{"formula": "rutile SnO₂", "case": "Zn_Sn-Sb_Sn, lowest formation energy configuration for each q", "xc": "DD-r²SCAN", "remark": "not checked against measurements", "ΔV_rel (q = -1, E_F = E_V) [Å³]": -1.5, "relaxation volume at charge -1, Fermi level at the bottom of the conduction band [Å³]": -10.2, "sensitivity of the defect formation energy to biaxial tensile strain in the (001) plane, charge state -1, electron chemical potential at the VBM [meV/%]": 9, "formation energy change per unit tensile strain under [100] uniaxial stress, q = -1, E_F at the valence band maximum [meV/%]": 2}
{"formula": "amorphous Hf2Si2O5N2", "case": "reaction Si-O + HCl → Si-Cl + H-O of one molecule with one Si-O bond, at one 1.58 Å bond picked for a low transition state, with the attacked Si bonded to 4 O, and the leaving O to 1 Si and 1 Hf at an angle of 139° to the bond", "xc": "r²SCAN+rVV10", "remark": "a learned potential made the glass; other bonds change too; the molecule splits at another bond first; the attacked bond doesn't fully break", "ZPE-corrected minus uncorrected reaction energy (both measured from the free gas and the empty glass) [eV]": 0.15}
{"formula": "the aqueous cleavage of the Ge-H bond of GeH(GeH3)F-H (a cluster model of germanium) by F⁻", "case": "3 further explicit waters, etchant at 1 mol/L, associative path", "xc": "ωB97M-V/C-PCM//B3LYP-D4", "remark": "this method missed its lab check", "free energy ΔG of the reaction intermediate referenced to infinitely separated reactants (adduct, 25 °C) [kJ/mol]": 9.4, "relative Gibbs energy of the post-reaction complex (25 °C, separated reactants as zero) [kJ/mol]": -12.5}
{"formula": "AlP (F-43m) with S replacing 3.12% of the P atoms (7.6×10²⁰ cm⁻³)", "case": "periodic charge-neutral doping, pristine r2SCAN lattice constants, SOC not included", "xc": "HSE06 on r²SCAN geometries", "remark": "not checked against measurements", "free-electron density normalized to the dopant density (n/N_dop)": 1, "calculated forbidden energy gap of the dopant-free host [eV]": 2.285}
{"formula": "C on Si's site with added H near the interface of pseudomorphic Si0.75Ge0.25 on Si(001)", "case": "3.4 Å into the Si0.75Ge0.25 from interface 1", "xc": "HISS", "remark": "one site in one model; shallow levels aren't counted", "energetically favoured charge state with E_F at the top of the Si₀.₇₅Ge₀.₂₅ valence band [e]": 1, "charge state with the lowest formation energy for E_F at the CBM of Si₀.₇₅Ge₀.₂₅ [e]": -1}
{"formula": "cubic diamond (C)", "case": "N_C-Al_C, charge +1, spin 1/2, about Cs symmetry, nucleus: N with 3 C at 1.50 to 1.51 Å and 1 Al at 1.76 Å, part of the defect, 2.9 Å from the atom with the most spin", "xc": "r²SCAN on HSE06 geometries", "remark": "probably depends on the cell's size; in a test radical the isotropic part was over 25% off the all-electron value", "a_iso(¹⁴N) [MHz]": -0.41, "¹⁴N anisotropic hyperfine constant b (A∥ = a + 2b) [MHz]": 0.30}
{"formula": "Zn-doped 3C-SiC (F-43m, 7.6×10²⁰ cm⁻³, 1.56% of Si sites substituted)", "case": "periodic charge-neutral doping, pristine r2SCAN lattice constants, SOC not included", "xc": "LAK on r²SCAN geometries", "remark": "not checked against measurements; the valence band edge is ill-defined", "calculated second-lowest minority-spin impurity band in the forbidden gap, mean energy relative to the valence band edge [eV]": 0.55, "calculated E_bottom of the second-lowest minority-spin in-gap impurity band measured from the VBM [eV]": 0.46, "calculated upper band edge of the second-lowest minority-spin defect band in the gap, relative to the valence band top [eV]": 0.64, "filling of the second-lowest minority-spin impurity band in the gap [%]": 4, "percentage of the second-lowest minority-spin in-gap impurity band on Zn [%]": 16, "proportion of the second-lowest in-gap impurity band localised on the neighbours of Zn (minority spin) [%]": 38}
{"formula": "low-cristobalite SiO₂(101) covered with OCH₃ at an areal density of 4.9 nm⁻²", "case": "Al atom (in CH3AlCl; bonded to C and Cl, and to 2 O of the surface) of reacted AlMe2Cl (split into CH3AlCl (on O) and C2H6 (with CH3 from the slab, with no bond to the surface)), 0.61 nm⁻² coverage", "xc": "HSE06 ΔSCF on r²SCAN+rVV10 geometries", "remark": "not checked against measurements; other products may be lower", "Al 2p3/2 XPS chemical shift vs. gas-phase Al(CH3)2Cl (its Al bonded to 2 C and Cl) [eV]": -1.73}
{"formula": "dissociation of adsorbed SiH₂F into adsorbed SiH₂ and adsorbed F on the Si-terminated (021) surface of ZrSi₂ (c < a < b setting)", "xc": "optB88-vdW//rev-vdW-DF2", "remark": "the same calculation in rev-vdW-DF2 missed its lab check", "transition-state energy relative to the adsorbed reactant [eV]": 0.76}
{"formula": "wurtzite GaN", "sg": "P6₃mc", "case": "Ca_Ga-Be_Ga, spin state with total moment 1 μB for defect charge -1 and 0 μB for defect charge -2", "xc": "HSE06 hybrid DFT", "remark": "the pair isn't bound at some charges; such barriers missed their lab check, and real ones can be far lower", "ΔE_b for electron capture, q = -1 (classical, from potential energy curves along the configuration coordinate) [eV]": 0.47, "Marcus barrier for electron capture in charge state -1 [eV]": 0.50, "Marcus barrier for valence-band hole capture by the -2 charge state [eV]": 0.21}
{"formula": "wurtzite AlN", "case": "v_N-Y_Al, charge +2, spin 1/2, about Cs symmetry, nucleus: N with 4 Al at 1.82 to 1.91 Å, 1.82 Å from the atom with the most spin, mean of 2 alike", "xc": "DD-PBE0 on HSE06 geometries", "remark": "the sign means little, as η is near 1", "C_Q(¹⁴N) [MHz]": -0.19}
{"formula": "aqueous cleavage of the Si-O bond of Si(OH)₃-OSi(CH₃)₃ (a cluster model of a silylated oxide or low-k film) by HF with H₃O⁺", "case": "3 additional explicit water molecules, 1 M preassociated etchant, associative pathway", "xc": "B3LYP-D4/C-PCM", "remark": "this method missed its lab check", "free energy difference at 25 °C between the two points that fix the ωB97M-V barrier (upper minus lower) [kJ/mol]": 70.7}